Computed values

Task: estimate the the study of a defect (r2SCAN+rVV10, against HSE06's band edges) result for substitutional Si on the Al site (Si$_{\mathrm{Al}}$) in orthorhombic InAl$_{2}$As$_{3}$ [Cmc2$_{1}$].
Answer: defect formation energy (DFE) with E$_{F}$ at the center of the band gap, under defect-favoring growth conditions 0.49 eV

Q: What does r2SCAN give for hexagonal Yb$_{5}$(PO$_{4}$)$_{3}$(OH) [P6$_{3}$] (remark: with spin-orbit coupling)?
A: The energy relative to competing phases is 66 meV atom⁻¹.

Q: What does LDA give for cubic Y$_{6}$Ni$_{23}$ [Fm$\bar{3}$m] (compare: mixture)?
A: The V$_{0}$ (LDA) is 13.03 Å³ per atom, the LDA-calculated formation enthalpy ΔH$_{f}$ at 0 K is -0.341 eV/atom and the maximum local magnetic moment (LDA) is 0.14 μ_B.

Task: estimate the r2SCAN result for monoclinic La$_{5}$Ni$_{2}$Si$_{3}$ [Pm].
Answer: elongation of the equilibrium crystal habit 1.34, flatness of the equilibrium crystal shape 1.08, Wulff area fraction of the main facet family 19 %, weighted surface energy of the Wulff shape 0.88 J/m², formation energy of a 5-nanometer particle -0.481 eV/atom and equilibrium crystal shape (ECS) sphericity Ψ 0.92

Task: estimate the r2SCAN result for orthorhombic AcNi$_{2}$As$_{2}$ [Imm2].
Answer: mean atomic volume 19.1 Å³ per atom

Task: estimate the HSE06 result for AgSb2O6 [C2/m].
Answer: calculated direct band gap 1.96 eV

Task: estimate the r2SCAN result for a (11$\bar{2}$) slab of monoclinic InZrF$_{7}$ [P2$_{1}$/c].
Answer: specific surface energy 0.57 J/m²

Task: estimate the r2SCAN result for trigonal LuNi$_{4}$ [P3$_{1}$12].
Answer: B$_{0}$ 164 GPa

Task: estimate the r2SCAN+rVV10 result for hexagonal PrSiC$_{6}$ [P6/mmm] (remark: 4f moments left out).
Answer: magnetization M 0.00 μB per atom

Q: What does r2SCAN give for monoclinic CoNi$_{3}$Ge$_{4}$ [Pm] (remark: the magnetic order is undecided)?
A: The maximum local magnetic moment is 0.34 μ_B, the net magnetization is 0.00 T, the magnitude of the spin polarisation P at the Fermi energy is 0.00 % and the E(lowest non-FM order) − E(FM) is -1 meV per magnetic atom.

Task: estimate the r2SCAN result for rhombohedral Sc$_{2}$TiTa$_{2}$N$_{5}$ [R$\bar{3}$m].
Answer: formation energy from the elements -1.80 eV/atom

Task: estimate the r2SCAN result for a (311) slab of cubic ScHf$_{7}$Au$_{8}$In$_{8}$ [F$\bar{4}$3m].
Answer: specific surface energy 1.70 J/m²

Q: What does HSE06 give for BaCaTi2O6 [R3]?
A: The magnetization M is 0.00 μB per atom.

Q: What does r2SCAN+rVV10 give for orthorhombic Ge$_{3}$I$_{4}$Br$_{2}$ [Fdd2]?
A: The shear modulus is 8 GPa and the Young's modulus is 20 GPa.

Q: What does HSE06 give for trigonal Zn$_{18}$NiS$_{18}$ [P3m1]?
A: The formation energy from the elements is -0.90 eV/atom.

Q: What does r2SCAN+rVV10 give for monoclinic AgBi$_{2}$Te$_{4}$ [C2/m]?
A: The formation energy from the elements is -0.16 eV/atom.

Task: estimate the HSE06 result for monoclinic Zn$_{2}$(NH$_{2}$)F$_{3}$ [C2].
Answer: magnetization M 0.00 μB per atom

Q: What does r2SCAN+rVV10 give for a (021) slab of orthorhombic Mg$_{2}$CdF$_{6}$ [Pbcn]?
A: The specific surface energy is 0.94 J/m².

Q: What does SCAN give for monoclinic Ba$_{2}$Ru$_{3}$Ga$_{8}$ [C2/m]?
A: The formation energy from the elements is -0.53 eV/atom.

Task: estimate the optB86b-vdW result for monoclinic CsLiAl$_{4}$Sb$_{2}$Te$_{4}$ [C2].
Answer: formation energy from the elements -0.54 eV/atom

Q: What does r2SCAN+rVV10 give for tetragonal Ba$_{3}$IF$_{5}$ [P4/nmm]?
A: The E$_{ST}$ (hole) is 0.49 eV, the depth of the hole polaron level is 1.57 eV and the hole polaron hopping barrier is 0.10 eV.

Task: estimate the a learned potential, on slabs that it relaxed and DFT didn't result for orthorhombic Sr$_{3}$TiN$_{3}$H [Cmcm].
Answer: mean surface energy γ of the equilibrium morphology (slabs relaxed by ML force field, not by DFT) 0.42 J/m², area fraction of the dominant facet family in the Wulff shape (MLIP-relaxed slabs, no DFT relaxation) 82 %, Wulff shape flatness (MLIP-relaxed slabs, no DFT relaxation) 1.2, equilibrium crystal shape (ECS) elongation from MLFF-relaxed slabs without DFT relaxation 2.06 and sphericity Ψ of the Wulff construction from slabs optimized with a machine-learned interatomic potential and not with DFT 0.75

Task: estimate the HSE06 result for rhombohedral KSrCaNF$_{2}$ [R3m].
Answer: calculated direct band gap 2.84 eV and calculated band-gap energy (incl. SOC) 2.71 eV

Task: estimate the r2SCAN+D4 result for trigonal Pt$_{5}$Bi$_{2}$Sb$_{4}$ [P$\bar{3}$m1].
Answer: calculated band gap 0.00 eV

Task: estimate the r2SCAN result for BaZnOS [Cmcm] (remark: no self-trapped carrier was found).
Answer: E$_{ST}$ (hole) 0.00 eV

Task: estimate the r2SCAN result for monoclinic Li$_{2}$Al$_{2}$W$_{3}$TeO$_{16}$ [P2].
Answer: formation energy from the elements -2.35 eV/atom

Task: estimate the r2SCAN result for orthorhombic ZrFe$_{4}$Si$_{2}$ [Pnnm].
Answer: mean atomic volume 13.4 Å³ per atom

Task: estimate the r2SCAN result for hexagonal NaGa$_{2}$Hf$_{2}$N$_{5}$ [P6$_{3}$mc].
Answer: B$_{0}$ 155 GPa

Task: estimate the r2SCAN+rVV10 result for rhombohedral BeZr$_{6}$Cl$_{12}$ [R$\bar{3}$].
Answer: calculated band gap 1.19 eV

Q: What does GW (G₀W₀@r2SCAN) give for smithsonite (zinc(II) carbonate) [R$\bar{3}$c]?
A: The calculated band gap is 6.93 eV.

Q: What does r2SCAN give for a neutral Mn vacancy (V$_{\mathrm{Mn}}$) in hexagonal Y$_{3}$MnSi$_{5}$ [P$\bar{6}$2m]?
A: The change in net magnetic moment per vacancy is -3.56 μ_B.

Task: estimate the r2SCAN+rVV10 result for a (001) slab of monoclinic SnGeTe$_{2}$ [Pm].
Answer: specific surface energy 0.35 J/m²